CuC₄N₂H₄Cl₂ (C2/m, no. 12) by hybrid DFT (HSE06) → theoretical direct band gap 3.25 eV
MgZrO3 (R3c) by hybrid DFT (HSE06) → theoretical direct band gap 6.46 eV, bandgap calculated with spin–orbit coupling (SOC) 6.44 eV